Computed values

Within r2SCAN on HSE06 geometries, Pd on Sn's site in rutile SnO2 (space group P42/mnm) (charge -1, spin 1/2, about C2h symmetry, nucleus: Sn with 6 O at 1.99 to 2.08 Å, 3.72 Å from the atom with the most spin, mean of 2 alike) (remark: rough, as it's sensitive to the k-mesh; the isotropic part lacks core polarization) is found to have a ¹¹⁹Sn isotropic hyperfine parameter of -84.4 MHz and a ¹¹⁹Sn dipolar hyperfine coupling T (A∥ = a_iso + 2T) of -5.60 MHz.